Computed values

Within DFT-PBEsol, Ca3ZnAl3Ga2 (space group P-62m) is found to have a bulk modulus of 56 GPa. Within MACE-MPA-0 (machine-learned potential), Li₃AuSe₂ (space group R3̄c, rhombohedral) is found to have a bulk modulus of 32 GPa. Within DFT-PBEsol, ordered Sc₀.₈Ga₀.₂N (space group Immm, orthorhombic) is found to have a bulk modulus of 213 GPa. GaAl2P2Sb (space group Imm2) was studied in DFT-r2SCAN, where its bulk modulus equals 76 GPa.